DFT results

At the r²SCAN level, a neutral missing nitrogen atom (site 1 of 4) in W₃V₃N₄ [#99] (relative to the pure elements, supercell of 40 atoms) shows a defect formation energy of 2.12 eV.

According to PBEsol, NiPt₂Ag₂Fe₅ [#25] has a volume of 13.2 A^3/atom.

At the TM level, Ba₂C₂Br [#15] (remark: doubtful: the average over energy may be far from the value at the Fermi level itself, and can even change the other way) shows a density of electronic states g(E) within roughly 0.4 eV on either side of the Fermi level of 0.364 states/eV per atom.

According to GAM, a (101) slab of AlW₄Ta₅ [#123] (9.6 Å slab) has an electron work function of 3.85 eV.

At the r²SCAN level, a (110) slab of InPt₂Hf₂Sb [#122] (4.5 Å slab) shows an EA of 4.04 eV.

According to PBEsol, a (010) slab of NiNbHfSi₂ [#12] (5.7 Å slab) has an electron work function of 4.40 eV.

At the PBEsol level, MnCrCaP₂ [#119] shows an a-axis lattice constant of 3.826 angstrom and a c-axis length of 10.07 angstrom.

At the r²SCAN level, a (11-20) slab of InAuHf [#187] (7.0 Å slab) shows an electron work function of 4.38 eV.

According to optB86b-vdW, cadmium-site gold in monoclinic CdCs₂I₄ [#11] (site fraction 1/4) (remark: doubtful: it includes the strain energy of another functional's geometry) has a substitutional energy of 2.25 eV.

According to PET-OMat-S (machine-learned potential), a (101) slab of Al₂Fe₃Ti [#123] (10.9 Å slab) has a surface energy per unit area of 2.31 J m⁻².

According to r²SCAN+rVV10, mercury-site bismuth in ordered Mg₀.₅Hg₀.₅O [#166] (site fraction 1/13) has a cell spin magnetic moment of 1 Bohr magnetons and a maximum local spin moment of 0.089 Bohr magnetons.

According to HSE06, TaO [#221] has a density of electronic states g(E) within roughly 0.4 eV on either side of the Fermi level of 0.199 states/eV per atom.